Si: silicon with 1 C, 2 O and 1 H added, and 1 Si removed, structure e5a2b8 by PBEsol → energy from the start 0.35 eV
Cu: the Cu(111) surface with 3 O added, structure b8fe1c by PBEsol → energy from the start -2.78 eV
SiC: 4H-SiC with 2 C and 1 O added, and 1 Si removed, in charge state −1, structure c80c43 by r2SCAN meta-GGA → energy from the start -15.66 eV
(0001)-oriented ruthenium surface with 1 B and 2 C as extra atoms (structure no. 492450) by PBEsol → energy from the start 0.43 eV